Calculated properties

Mo3VTe8 (space group P-6m2, #187), neutral missing Te atom (site 3 of 4), 36-site supercell, all Δμ = 0 relative to the elemental phases; LDA (remark: doubtful: it includes the strain energy of another functional's geometry); formation enthalpy: 2.24 eV
MgSc2Pd3 (space group P4/mmm), (101) surface, 9.3 Å film; optB88-vdW; vacuum work function: 3.68 eV
InAl4P4As (space group Imm2), neutral P vacancy (site 2 of 4), 30-atom cell; TM (remark: doubtful); calculated occupied-unoccupied gap: 0.053 eV
CsKTl2Se4 (space group I422); PBEsol (remark: doubtful); one-third of the trace of the high-frequency dielectric tensor: 7.136; n_avg (long-wavelength limit, mean over directions): 2.671
WSe2 (space group P-6m2, #187), Ta on the W site (site 1 of 3), 1/12 substitution; PBEsol (remark: doubtful); net μ_spin per cell: 0.000 Bohr magnetons; largest local magnetic moment (spin contribution): 0.000 Bohr magnetons
ordered Zr2ZnIn0.25Ga0.75 (space group Immm, #71); SOGGA (remark: doubtful: it includes the strain energy of another functional's geometry); excess enthalpy over a mechanical mixture of I4/mmm Zr2ZnIn and I4/mmm Zr2ZnGa: 2.497 meV/atom
ordered W0.5Mo0.5GeSi(110) surface (space group P4/mmm, #123), slab thickness = 4.6 Å; PET-OMAD-S (machine-learned potential); E_surf: 1.94 J/m^2
RbAlSbH (space group R3m, #160); r²SCAN+SOC; hole eff. mass (directional harmonic avg.): 0.264 m_e
KNaSmNbO5 (space group P4/nmm, #129); r2SCAN; largest local magnetic moment (spin contribution): 5.006 Bohr magnetons
TaW2Mo (space group P4mm, #99), neutral antisite Mo on the W sublattice (14-fold site), supercell of 32 atoms; r²SCAN+D3(BJ)-ATM; density of states N(E) averaged over approximately EF ± 0.4 eV: 0.417 states/eV per atom
NbAlC (space group P4/nmm), neutral Nb vacancy, 48-atom cell, from the pure elements; WC (remark: doubtful: it includes the strain energy of another functional's geometry); formation enthalpy: 3.67 eV
Pt5Ge2(110) surface (space group C2/c, #15), slab thickness = 9.9 Å; HSE06; calculated energy band gap: 0.00 eV
VTi3C3N (space group R3m, #160); PET-OMAD-S (machine-learned potential); stiffness matrix element C44: 198.2 GPa; Poisson's ratio (Hill): 0.227; longitudinal sound velocity vl (polycrystalline): 9.556 km s⁻¹; aggregate shear-wave velocity VS: 5.683 km s⁻¹; Debye temperature (elastic): 887.3 K
InGaSe2 (space group P3m1); HSE06; calculated widest band gap in the vicinity of the Fermi level: 1.293 eV; calculated occupied-unoccupied gap: 1.293 eV
LaScZn2 (space group P4/mmm), Ca substituting for La, 1 in 8; r2SCAN; energy of substitution: 0.14 eV
BaCaSb(100) surface (space group P4/nmm, #129), slab thickness = 9.9 Å; vdW-DF3-opt1; density of states N(E) averaged over approximately EF ± 0.2 eV: 1.267 states/eV per atom
SrAuAg(110) surface (space group Pnma, #62), slab thickness = 4.0 Å; HISS; calculated energy band gap: 0.00 eV
Au2C3SeS2 (space group P-1); PBEsol+D3(BJ) (remark: doubtful: it includes the strain energy of another functional's geometry); excess enthalpy over a mechanical mixture of P-1 Au2C3S3 and P-1 Au2C3Se3: -0.483 meV/atom
Ti2Fe3Pt4(001) surface (space group C2/m, #12), slab thickness = 15.3 Å; HSE06; density of states N(E) averaged over approximately EF ± 0.2 eV: 0.379 states/eV per atom; spin polarization P close to the Fermi level: -3.60 %; largest local magnetic moment (spin contribution): 3.517 Bohr magnetons
ordered W0.375Mo0.625 (space group Im-3m, #229), neutral C interstitial, supercell of 32 atoms; HSE06; density of states N(E) averaged over approximately EF ± 0.4 eV: 0.448 states/eV per atom
In5GaAs2Sb4(100) surface (space group C2, #5), slab thickness = 20.1 Å; LDA; vacuum work function: 4.63 eV
AuInCr4S8 (space group F-43m), neutral Au-on-Cr antisite, 28-atom cell; MS0; net μ_spin per cell: 19.08 Bohr magnetons; largest local magnetic moment (spin contribution): 2.948 Bohr magnetons
Sn2Si9C (space group P3m1, #156); r2SCAN; cell parameter a: 3.842 angstrom; cell length c: 19.23 angstrom
Cr3Rh4 (space group I4/mmm), (100) surface, 6.6 Å film; r2SCAN (remark: doubtful); geometric slab thickness excluding atomic radii: 5.274 angstrom
ordered HMg0.5Hg0.5OF (space group Pm, #6); PBEsol; electron effective mass: 0.42 m_e
ordered Zr2Al0.25In0.75 (space group Imm2, #44); r²SCAN+SOC (remark: doubtful: it includes the strain energy of another functional's geometry); formation enthalpy: -0.36 eV atom⁻¹
ordered Ge0.5Si2Sn0.5C2 (space group Cm, #8), neutral antisite C on the Si sublattice (4-fold site), 30-site supercell, all Δμ = 0 relative to the elemental phases; PBEsol; formation enthalpy: 3.82 eV
HoAgTe2 (space group P-421m, #113); MGGAC; largest local magnetic moment (spin contribution): 3.863 Bohr magnetons
LaAg6Al6 (space group C2/m, #12), neutral B interstitial, 26-site supercell, all Δμ = 0 relative to the elemental phases; r²SCAN+D4; formation enthalpy: 1.63 eV
Ir2Co2PtAl5 (space group P-1), Si substituting for Al (next to 6 Al, 3 Co, 4 Ir and 1 Pt), 1 in 15; HSE06; density of states N(E) averaged over approximately EF ± 0.4 eV: 0.217 states/eV per atom
Zn5Se2Te3 (space group Imm2), (100) surface, 8.3 Å film; HSE06; CBM depth below vacuum: 3.24 eV
Mo4Co3Ir (space group Pmm2); SevenNet-0 (machine-learned potential); average volume per atom: 13.5 Å^3/atom